With an optimally tuned hybrid with spin-orbit coupling, we obtain for calcium lutetium silver telluride (CaLuAgTe3) [P21/m, #11] a calculated band gap of 1.37 eV.